Simulation summary

Task: estimate the r2SCAN+rVV10 result for InScSeTe$_2$ in No. 166 (at the lattice parameters of BiScSeTe$_2$).
Answer: lowest zone-center optical phonon frequency (negative if imaginary) -40.71 1/cm